DFT results

harmonic transition-state theory on RPBE//rev-vdW-DF2 predicts that the reaction HI* → H* + I* on Co/Si-terminated CoSi(100) precovered with 6.0 I per nm² (1.17 nm² cell) (remark: the reactant is unbound in this method, so this means little) has a log10 of the forward rate constant in s⁻¹ at 200 °C of 1.1, a log10 of the forward rate constant in s⁻¹ at 300 °C of 3.1 and a log10 of the forward rate constant in s⁻¹ at 400 °C of 4.5.
DFT (PBEsol) gives the band of the twist of CH2 bonded to C and N (mixed with the rock of CH3 bonded to C; the lower in wavenumber of 2 such; one mode per cell) at the reacting site before the step O-H* + O-SiH2(NEt2)* → (O)2SiH2* + HNEt2 (earlier: SiH2(NEt2)2 binds at O-H and loses NEt2 as HNEt2) on amorphous InGaZnO₄ surface carrying 6.9 × 10¹⁴ OH/cm² (A_cell = 1.2 nm²) (remark: not checked against measurements; one small patch, and a learned potential made the glass; rough, from few k-points) a per-cell infrared absorption intensity summed over x and y in the surface plane of 7.1 km/mol.
RPBE//r2SCAN+rVV10 gives the etch step (*Ge)(*Si)(*SiH)GeH + H(g) → (*Ge)(*Si)GeH2 + *SiH• (H• breaking the Ge-Si dimer bond, from the Ge side) on Si₀.₅Ge₀.₅(100)-(2×1):H (one H per dimer atom) (at a site with one Ge that starts bonded to H at 1.54, Si at 2.40, Si at 2.46 and Ge at 2.44 Å, whose 2.46 Å bond breaks, 1.22 nm² cell) (remark: not checked against measurements; one random arrangement of the alloy) a reaction energy from separated reactants to product of -1.02 eV.
BEEF-vdW on rescaled rev-vdW-DF2 geometries predicts that a single Pd-for-Ir substitution 0.6 Å under the terminating Si plane of IrSi(011) (shortest axis b, longest axis c) (remark: the same calculation in rev-vdW-DF2 missed its lab check on pure metals) has a formation energy of substitutional Pd on the Ir site (referenced to the elemental solids) of -0.13 eV and an energy of the impurity at this site relative to the same kind of site 3.5 Å deep (negative means more stable here) of -0.17 eV.
DFT (r2SCAN) predicts that the substitutional-interstitial Ta-O pair (Ta on the Nb site) in Nb (space group Im3̄m) (supercell with 108 lattice sites) has a pair separation r(Ta–O) for the most stable structure identified of 5.07 Å.
optB88-vdW//rev-vdW-DF2 gives CH₃NCH₂* → CH₃NCH* + H* on Ni(111) (remark: the same calculation in rev-vdW-DF2 missed its lab check) an activation barrier relative to the adsorbed reactant of 0.33 eV and a transition-state energy relative to the gas-phase reactant of -0.99 eV.
r2SCAN-D4//ωB97X-D3(BJ) predicts that gaseous Co(Me-amd)(NH2NH) (Me-amd: N,N'-dimethylacetamidinate) (remark: a ground state's spin is unsure) has a relative energy of the doublet state with respect to the quartet of -26.3 kJ mol⁻¹.
DD-r2SCAN gives a Co dopant on an Al site (Co_Al) in alpha-Al₂O₃ (spin magnetic moments of 1 and 0 μB in charge states +1 and 0, respectively) (remark: a lower electronic state was found) a mass-weighted displacement ΔQ between charge states +1 and 0 of 0.81 amu^½ Å and a largest single-atom relaxation between charge states +1 and 0 of 0.06 Å.